Calculations on orthorhombic SrCaGe (100)/cubic SrTe (100) with r2SCAN+rVV10 yield a work of separation of 0.721 J/m², a shortest distance across of 3.13 Å and an interface dipole of -0.438 eV.
Calculations on Pnnm CaBr2(010) on P213 FeSi(100) with r2SCAN+rVV10 yield a work of separation of 0.762 J/m², a shortest distance across of 2.43 Å and an interface dipole of -0.0742 eV.
With r2SCAN+rVV10, we obtain for hexagonal Zr (10-10)/t-HfO2 (001) (remark: this method failed a lab check: work of separation) a work of separation of 2.50 J/m².
Calculations on olivine-type BeAl2O4 (100)/TiO2 (101) (P42/mnm) with r2SCAN+rVV10 yield a work of separation of 2.06 J/m², a shortest distance across of 1.77 Å and an interface dipole of -0.477 eV.
With r2SCAN+rVV10, we obtain for P6/mmm SrPd5(11-21) on Pbcn Mo2C(010) a work of separation of 3.73 J/m², a shortest distance across of 2.11 Å and a contact potential of -0.334 eV.
With r2SCAN+rVV10, we obtain for I-42d CuGaS2(101) on P21/c NdCuS2(001) a work of separation of 0.769 J/m², a shortest distance across of 2.18 Å and an interface dipole of 0.413 eV.
With r2SCAN+rVV10, we obtain for hexagonal TiSe (10-10)/orthorhombic Hf3AlN (021) a work of separation of 2.47 J/m², a shortest distance across of 2.59 Å and a contact potential of -0.335 eV.
Calculations on rhombohedral NaErS2 (10-14)/tetragonal Ga2AsP (001) [zincblende (100)] with r2SCAN+rVV10 yield a work of separation of 0.922 J/m², a shortest distance across of 2.47 Å and an interface dipole of -1.30 eV.
With r2SCAN+rVV10, we obtain for rhombohedral NiS (11-20)/hexagonal LaCu2 (10-11) a work of separation of 3.05 J/m², a shortest distance across of 2.21 Å and a contact potential of 2.58 eV.
With r2SCAN+rVV10, we obtain for C2/m NbSb2(001) on F-43m YNiBi(110) (remark: this method failed a lab check: work of separation) a work of separation of 1.95 J/m².
With r2SCAN+rVV10, we obtain for Pnma Ir2Si(001) on Pm-3m ThTe(110) a work of separation of 3.43 J/m², a shortest distance across of 2.66 Å and a contact potential of 2.36 eV.
With r2SCAN+rVV10, we obtain for orthorhombic ZrPtGe (001)/hexagonal Zr (10-11) a work of separation of 3.95 J/m², a shortest distance across of 2.61 Å and a contact potential of 0.671 eV.
Calculations on rhombohedral RhF3 (01-12)/chalcopyrite CuBS2 (101) with r2SCAN+rVV10 yield a work of separation of 1.36 J/m², a shortest distance across of 1.92 Å and an interface dipole of 2.78 eV.
With r2SCAN+rVV10, we obtain for I4/mmm WSi2(101) on R3m MoS2(0001) (remark: this method failed a lab check: work of separation) a work of separation of 0.387 J/m².
Calculations on I-42d SiO2(001) on R-3c Ga2O3(10-11), fit 2 with r2SCAN+rVV10 yield a work of separation of 1.35 J/m², a shortest distance across of 1.65 Å and an interface dipole of 0.288 eV.
With r2SCAN+rVV10, we obtain for rutile-type IrO2 (100)/triclinic CaGe2O5 (100) (remark: this method failed a lab check: work of separation) a work of separation of 1.60 J/m².
With r2SCAN+rVV10, we obtain for orthorhombic BaMgF4 (010)/orthorhombic LaScO3 (001) a work of separation of 0.988 J/m², a shortest distance across of 2.52 Å and an interface dipole of -0.0430 eV.
With r2SCAN+rVV10, we obtain for P4mm PbTiO3(100) on P-4m2 AlInP2(100) [zincblende (110)] a work of separation of 1.06 J/m², a shortest distance across of 1.84 Å and an interface dipole of -1.13 eV.
With r2SCAN+rVV10, we obtain for P21/m HfTe3(001) on P63/mcm Zr5Al3C(10-10) a work of separation of 1.59 J/m², a shortest distance across of 2.49 Å and a contact potential of 0.472 eV.
Calculations on tetragonal ZrH2 (101)/tetragonal Sr2Nb5O9 (001) with r2SCAN+rVV10 yield a work of separation of 1.67 J/m², a shortest distance across of 1.97 Å and a contact potential of 0.772 eV.
With r2SCAN+rVV10, we obtain for face-centered cubic Pt (110)/fluorite-type PtIn2 (110), fit 4 a work of separation of 3.24 J/m², a shortest distance across of 2.55 Å and a contact potential of 1.05 eV.
With r2SCAN+rVV10, we obtain for cubic SiC2N4 (110)/rhombohedral AlF3 (10-14), fit 2 a work of separation of 1.13 J/m², a shortest distance across of 1.67 Å and an interface dipole of -2.01 eV.
With r2SCAN+rVV10, we obtain for tetragonal MnO2 (100)/cubic InP (110) a work of separation of 1.21 J/m², a shortest distance across of 2.11 Å and an interface dipole of 1.72 eV.
With r2SCAN+rVV10, we obtain for cubic Ge (111)/hexagonal CaIn2P2 (0001) a work of separation of 2.81 J/m², a shortest distance across of 2.62 Å and an interface dipole of 0.695 eV.
With r2SCAN+rVV10, we obtain for Pm-3m TmIn3(100) on P42/mnm CoGa3(100) a work of separation of 2.19 J/m², a shortest distance across of 2.64 Å and a contact potential of -0.664 eV.
With r2SCAN+rVV10, we obtain for rutile-type IrO2 (100)/monoclinic Pt3Si (10-1) a work of separation of 2.56 J/m², a shortest distance across of 1.69 Å and a contact potential of 1.03 eV.
Calculations on hexagonal ScAl3C3 (0001)/trigonal Te (10-10) with r2SCAN+rVV10 yield a work of separation of 1.93 J/m², a shortest distance across of 2.14 Å and an interface dipole of -2.37 eV.
With r2SCAN+rVV10, we obtain for NaCl-type NdN (100)/kesterite-type Cu2ZnSnS4 (001), fit 2 a work of separation of 1.63 J/m² and a shortest distance across of 1.93 Å.
With r2SCAN+rVV10, we obtain for body-centered cubic Na (100)/tetragonal AgGaS2 (101) (remark: this method failed a lab check: work of separation) a work of separation of 1.32 J/m².
Calculations on Cu3Au-type HfIr3 (100)/cubic YN (100) with r2SCAN+rVV10 (remark: this method failed a lab check: work of separation) yield a work of separation of 2.41 J/m².
With r2SCAN+rVV10, we obtain for B2 PrHg (100)/cubic CsPbBr3 (100) (remark: this method failed a lab check: work of separation) a work of separation of 1.80 J/m².
Calculations on rhombohedral Al2O3 (01-12)/orthorhombic SrSi6N8 (010), fit 2 with r2SCAN+rVV10 yield a work of separation of 1.98 J/m², a shortest distance across of 1.68 Å and an interface dipole of -1.32 eV.